Computed values

When Rh at the Σ5 (310)[001] symmetric tilt grain boundary in bcc Mo (one solute atom per 0.78 nm²) is calculated with r2SCAN meta-GGA (remark: not checked against measurements), the solute segregation energy at the fracture surface, lowest-energy site of both surfaces, relative to a substitutional site in bulk Mo (negative means attraction to the surface) is -1.52 eV.